DFT results

Crystal, Symmetry, Theory, Bulk modulus B [GPa]
CaLiScIn, "F-43m, #216", HSE06, 42